DFT results

Within r2SCAN, ZnGeP₂ [P-4m2, tetragonal] is found to have a formation energy from the elements of -0.26 eV per atom. When ZnGeP2 (I-42d) is measured, the formation enthalpy is -96.7 kJ/mol.
Within r2SCAN, CaSO₃ [P2₁/c, monoclinic] is found to have a formation energy from the elements of -2.35 eV per atom. When CaSO3 (phase not stated) is measured, the formation enthalpy is -1156 kJ/mol, or -2.396 eV/atom (298 K).
CaBe₃O₄ [Pmn2₁, orthorhombic] was studied in r2SCAN, where its formation energy from the elements equals -2.98 eV per atom.
Within r2SCANh, Ag₂₄PaO₄(PO₄)₇ [I23, cubic] is found to have a formation energy from the elements of -1.29 eV per atom.
Ta₂₄InSe₇ [P4mm, tetragonal] was studied in r2SCAN+rVV10, where its formation energy from the elements equals -0.34 eV per atom.
Within r2SCAN, Ni₃CuGa₆ [P3m1, trigonal] is found to have a formation energy from the elements of -0.35 eV per atom.
LiY2CuSe4 [R3m] was studied in r2SCAN, where its formation energy from the elements equals -1.69 eV per atom.
Within r2SCAN, EuRhGaGe [Pnma, orthorhombic] is found to have a formation energy from the elements of -0.72 eV per atom.